DFT results

Calculations on YGa5N6 (P2/m) with DFT-PBEsol yield a density of 7.024 g/cm³, a mean distance to the nearest neighbour of 2.094 Å, a lattice constant a of 5.302 Å, a lattice constant b of 3.098 Å, a lattice constant c of 7.507 Å and a β of the conventional cell of 90.47 °.